First-principles data

r2SCAN meta-GGA run on amorphous In-Ga-Zn oxide (In:Ga:Zn = 5:1:6), O atom (bonded to 2 In, 1 Ga and 1 Zn; 3.05 Å from the defect) at an O vacancy holding one H (charge +1; as H on metal; the missing O was bonded to 1 In and 3 Zn; nearest metals Zn at 1.8 Å, In at 2.1 Å, Zn at 2.4 Å, Zn at 2.4 Å and In at 3.6 Å) (remark: such values missed their lab check; a learned potential made the glass) finished: ¹⁷O quadrupole coupling constant (C_Q) = 1.78 MHz, ηQ = 0.79
HSE06 on r²SCAN geometries run on amorphous phase of In-Ga-Zn-O with 4:1:1 cation stoichiometry, O atom (bonded to 4 In; to 3 In without the defect; 2.47 Å from the defect) at an O vacancy (charge +2; the missing O was bonded to 2 In and 1 Ga; nearest metals In at 2.1 Å, In at 2.2 Å, Ga at 2.2 Å, In at 3.2 Å and In at 3.9 Å) (remark: such values missed their lab check; a learned potential made the glass) finished: ¹⁷O quadrupole coupling constant (C_Q) = 3.07 MHz
LAK on r²SCAN geometries run on amorphous phase of In-Ga-Zn-O with 2:2:1 cation stoichiometry, O atom (bonded to 2 In and 1 Ga; 2.88 Å from the defect) at interstitial H (charge +1; as a hydroxyl; nearest metals Ga at 2.4 Å, In at 2.5 Å, Ga at 2.7 Å, Ga at 2.8 Å and In at 3.2 Å) (remark: such values missed their lab check; a learned potential made the glass) finished: ¹⁷O quadrupole coupling constant (C_Q) = 4.96 MHz
HSE06 on r²SCAN geometries run on amorphous phase of In-Ga-Zn-O with 1:3:2 cation stoichiometry, O atom (bonded to 1 In, 1 Ga and 1 Zn; 3.15 Å from the defect) at interstitial H (charge -1; as a hydroxyl; nearest metals Ga at 2.4 Å, In at 2.7 Å, In at 2.8 Å, Ga at 3.1 Å and Zn at 3.4 Å) (remark: such values missed their lab check; a learned potential made the glass; metals trap two of the electrons, and in HSE06 such forms are almost never as stable as charge +1) finished: ¹⁷O quadrupole coupling constant (C_Q) = 6.24 MHz